C13H13ClO5 (C2) by r²SCAN+rVV10 -> c-axis hole effective mass 8.9 m₀
triclinic C3H7KN8O4 (P-1, triclinic) by r²SCAN+rVV10 -> effective hole mass along a direction 8 degrees from the crystallographic b axis 3.5 m₀, effective mass of holes at 4° to the a-axis 7.8 m₀
tetragonal Ti2La2O5S2 (I4/mmm, tetragonal) by r2SCAN -> valence-band hole effective mass within the ab plane 0.50 m₀
rhombohedral HgK2BrCl3 (R-3m, rhombohedral) by r²SCAN+rVV10 -> valence-band hole effective mass within the ab plane 3.1 m₀, c-axis hole effective mass 8.5 m₀
monoclinic TaPbCsO4 (P21/m, monoclinic) by r²SCAN+rVV10 -> effective mass of holes at 4° to the a-axis 0.76 m₀, mh* along b 3.6 m₀, m* of holes at 4° from the normal to (001) 10 m₀
triclinic Nb6SI9 (P-1, triclinic) by r²SCAN+rVV10 -> hole mass 3° off [111] 3.4 m₀, effective mass of holes at 21° to the a-axis 5.9 m₀, hole mass 18° off [01−1] 8.2 m₀
tetragonal OsNd2O5 (I4/m, tetragonal) by r2SCAN -> valence-band hole effective mass within the ab plane 5.3 m₀, c-axis hole effective mass 5.4 m₀
monoclinic Au2Na3KSb2 (Pm, monoclinic) by r²SCAN+rVV10 -> valence-band hole effective mass at an angle of 13° to the reciprocal axis a* 1.9 m₀, effective mass of holes in the plane normal to that direction 0.61 m₀
MoTe2O7 (P21/c) by r2SCAN -> hole mass 16° off [10−1] 3.9 m₀, mh* along b 4.9 m₀, valence-band hole effective mass at an angle of 30° to the reciprocal axis a* 14 m₀
trigonal MnMgCs2H6 (P-3m1, trigonal) by r2SCAN -> c-axis hole effective mass 42 m₀
triclinic C10H8CdClN3O2 (P-1, triclinic) by r²SCAN+rVV10 -> effective hole mass along a direction 9 degrees from the crystallographic b axis 1.7 m₀, hole mass 24° off [10−1] 5.0 m₀, hole mass 12° off [101] 10 m₀
monoclinic Sn2UNa3Te6 (C2/m, monoclinic) by r²SCAN+rVV10 -> mh* (∥ a) 0.54 m₀, mh* along b 0.66 m₀, hole effective mass perpendicular to the ab plane 4.2 m₀
orthorhombic MnRa2As2 (Ibam, orthorhombic) by r²SCAN+rVV10 -> c-axis hole effective mass 0.64 m₀, mh* (∥ a) 1.1 m₀, mh* along b 2.1 m₀
Sr2ICl3 (Amm2) by r²SCAN+rVV10 -> mh* along b 2.9 m₀, c-axis hole effective mass 3.5 m₀, mh* (∥ a) 3.9 m₀
monoclinic BiLa2Tl3Se6 (C2/m, monoclinic) by r²SCAN+rVV10 -> hole mass 4° off the c-axis 0.37 m₀, valence-band hole effective mass at an angle of 4° to the reciprocal axis a* 0.53 m₀, mh* along b 0.59 m₀
monoclinic Tm3LaS6 (P21/m, monoclinic) by r2SCAN -> hole mass 4° off [10−1] 0.33 m₀, mh* along b 1.2 m₀, hole mass 6° off [101] 1.7 m₀